Simulation summary

According to DFT (r2SCAN), CoIr2Zn [R3m] has an interband contribution to ε_2 at 0.5 eV of 67, an interband contribution to ε_2 at 0.75 eV of 48, an interband contribution to ε_2 at 1 eV of 46, an interband contribution to ε_2 at 1.25 eV of 42, an interband contribution to ε_2 at 1.5 eV of 40 and an interband contribution to ε_2 at 2 eV of 28.